Computed values

Q: What does LAK on r²SCAN geometries give for a Ga atom (neighbours O at 1.81, 1.83 and 1.96 Å; H at 1.68 Å; nearest metal Ga at 2.85 Å; 1.68 Å from the defect) at an O vacancy holding two H (charge +2; as one H on metal and a hydroxyl; the missing O was bonded to 2 Ga and 1 Zn; nearest metals Ga at 1.8 Å, Ga at 1.9 Å, Zn at 3.2 Å, Ga at 3.4 Å and Ga at 3.5 Å) in amorphous gallium-zinc oxide (2:1 Ga:Zn) (remark: such values missed their lab check; a learned potential made the glass)?
A: The gallium-71 quadrupolar coupling C_Q is -25.1 MHz and the EFG tensor asymmetry is 0.79.

Q: What does PW6B95-D3(BJ)//ωB97X-D3(BJ) give for the gas-phase proton-transfer reaction SiH2I2 + H2O2 → SiH2IOOH + HI (remark: the same calculation in ωB97M-V missed its lab check on activation energies; part of the path wasn't followed, so the barrier may be higher)?
A: The singlet TS enthalpy relative to isolated reactants (T = 298 K) is 53.5 kJ/mol.

Task: estimate the r²SCAN ΔSCF result for an O atom (neighbours Zn at 1.89 Å (which has 4 O), Zn at 1.91 Å (4 O), Ga at 2.15 Å (4 O), In at 2.44 Å (4 O); 3.12 Å from the defect) at an O vacancy holding one H (charge -1; as H on metal; the missing O was bonded to 1 In, 1 Ga and 2 Zn; nearest metals Zn at 1.9 Å, Zn at 2.0 Å, Ga at 2.0 Å, In at 2.2 Å and Zn at 2.8 Å) in non-crystalline In–Ga–Zn oxide with [In]:[Ga]:[Zn] = 1:3:6 (remark: not checked against measurements; a learned potential made the glass; it may ionize in a larger cell; metals trap two of the electrons, and in HSE06 such forms are almost never as stable as charge +1; without the cell's charged background, about 0.2 eV higher per unit of positive charge).
Answer: O 1s core-level binding energy shift relative to the O average in the defect-free film -1.27 eV

Task: estimate the r²SCAN+rVV10 result for an individual Ti adatom on Cu(100) at +3% (tensile) in-plane biaxial strain.
Answer: energy change when the adatom swaps with a surface atom -0.597 eV

Q: What does rev-vdW-DF2//r²SCAN+rVV10 give for the reaction O-Ga(NMe2)2* + NH3 → O-Ga(NH2)(NMe2)* + HNMe2 (co-reactant's ligand exchange; following O-H* + Ga(NMe2)3 → O-Ga(NMe2)2* + HNMe2; the grafted Ga is bonded to one O and one OH of the surface) on α-cristobalite SiO2(101) with 4.9 single silanols per nm² (1.63 nm² cell) (remark: r2SCAN+rVV10 missed its lab check on barriers; a barrierless path may exist; a higher saddle may lie on the way; the saddle covers only a later part of the step; the saddle covers only part of the step)?
A: The reverse barrier from the adsorbed products is 0.14 eV.

Q: What does rev-vdW-DF2 give for the reaction SiH(CH3)3* → SiH(CH3)2* + CH3* on Ir(111) precovered with 1.9 hfac per nm² (1.61 nm² cell, hfac: hexafluoroacetylacetonate) (remark: this method missed its lab check on clean surfaces' barriers; the barrier may be too high, as the path starts above the reactants' lowest state; the clean surface's value is doubtful; the clean surface's cell may differ in width; further bonds break past the saddle)?
A: The ΔΔE_TS (covered − clean, each vs. gas phase) is 0.71 eV.

Q: What does DFT (r2SCAN) give for diffusion of interstitial chromium in wurtzite beryllia (P63mc, #186) (path: the lowest for long-range travel within one plane, charge +3) (remark: a rival form or path lies close; the supercell may bias an open shell's anisotropy; not checked against measurements)?
A: The minimum eigenvalue of ΔP_ij = P_ij(saddle) − ⟨P_ij(ground state)⟩, averaged over orientations, P being the elastic dipole tensor (positive for expansion) is -8.6 eV, the second-largest eigenvalue of the migration dipole tensor P_sad − ⟨P_gs⟩, ground state averaged over its orientations, positive sign for dilation is 1.3 eV and the ΔP_max, largest principal elastic dipole of the transition state after subtracting the orientation-averaged ground-state dipole (positive for dilatation of the crystal) is 4.7 eV.

Q: What does r²SCAN ΔSCF on r²SCAN+rVV10 geometries give for an F atom (in F5W; bonded to W; F-W 1.87 Å) of the adsorbed product of the step O-H* + WF6 → O-WF5* + HF on La2O3(0001) (hexagonal, hydroxylated, 10.0 OH/nm²) (coverage 0.83 per nm²) (remark: its lab check passed, but had no case like this; one of several forms of this termination; the surface is metastable, as it has a lower form; the product may have lower forms; a little less sure, as it converged slowly)?
A: The F 1s binding energy (referenced to the vacuum level of the adsorbate-free surface, calibrated to one measured line) is 688.44 eV.

Q: What does HSE06 on r²SCAN+rVV10 geometries give for polar orthorhombic (Pca21) HfO2 with Sr on 6.25% of the cation sites and compensating vacancies on 3.12% of the O sites ((001) film at +2% biaxial strain, one quasi-random Hf30Sr2O62 cell, lowest unconstrained path found for polarization reversal in 32 formula units)?
A: The calculated band gap (at the transition state) is 5.49 eV.

Q: What does r²SCAN molecular dynamics give for one impact of a neutral 50 eV Ar atom on m-HfO2(-111) fluorinated to 18.3 F atoms/nm² (incident at 75° from the normal, on a line that passes 0.66 Å from F 1.8 Å above the top and 1.29 Å from F 1.0 Å above the top, slab at 0 K, depths below the host's highest atom, negative above it) (remark: one trajectory, not a mean)?
A: The projectile kinetic energy at 26 fs is 49.91 eV, the projectile kinetic energy at 30.1 fs is 49.81 eV, the projectile kinetic energy at 46.9 fs is 48.28 eV, the projectile kinetic energy at 54.7 fs is 33.92 eV, the projectile kinetic energy at 61.7 fs is 29.59 eV and the projectile kinetic energy at 77.5 fs is 29.65 eV.

Q: What does r²SCAN+rVV10 give for anatase TiO2 with 3 P for Ti and 1 Li for Ti in 16 formula units (lowest arrangement found, stress-free, space group P1, the ideal anatase cell's axes a ≤ b) (remark: this method missed its lab check)?
A: The soft-mode frequency along the a axis is 140 cm⁻¹, the soft phonon frequency for polarization along b is 115 cm⁻¹, the c-axis soft-mode frequency is 318 cm⁻¹, the soft-mode share of the a-axis lattice permittivity is 0.09, the ratio of the soft-mode dielectric strength to the ionic permittivity along b is 0.11 and the soft-mode share of the c-axis lattice permittivity is 0.08.

Q: What does optB88-vdW//rev-vdW-DF2 give for Mo((CH3)3CN)2Cl2 adsorbed on Mo(110) precovered with 2.3 (CH3)3CN per nm² (1.75 nm² cell) (remark: the same calculation in rev-vdW-DF2 missed its lab check on clean surfaces; it may split as it lands; an adsorbed state may be short-lived)?
A: The change in adsorption energy relative to the clean surface (positive = weaker binding) is 1.98 eV.